InGa3Ge4O14 [R-3m]
functional: r2SCAN+D3(BJ)
remark: doubtful: the cell and its end members may not have kept one structure
energy of mixing from In2Ge2O7 and Ga2Ge2O7 in the Fd-3m structure: -2.727 meV/atom